DFT results

Ir(111), with a quarter layer of O in fcc hollows (2×2), surface Ir atom (bonded to O and 9 Ir; 1.2 Å below the surface's top heavy atom; one of 12 alike) by RPBE ΔSCF on r2SCAN+rVV10 geometries -> core-level Ir 4f7/2 binding energy (from the Fermi level, calibrated to one measured line) 60.70 eV, core-level Ir 4f7/2 binding-energy shift (relative to the substrate's own line) -0.10 eV